WC gives CsKNa2Cd4P4 (#107) (remark: doubtful: it includes the strain energy of another functional's geometry) a ΔHf of -0.4 eV/atom.
rev-vdW-DF2 gives Hf5S2Se6Te2 (#156) a ΔHf of -1.3 eV/atom.